{"compound": "gaseous SiF(OSiH3)", "system": "name: fluoro(siloxo)silicon", "method": "B2GP-PLYP-D3(BJ)//ωB97X-D3(BJ)", "remark": "not checked against measurements", "vertical ionization energy [eV]": 10.20, "adiabatic ionization energy [eV]": 9.37, "adiabatic electron affinity [eV]": 0.19, "anion vertical detachment energy [eV]": 0.50}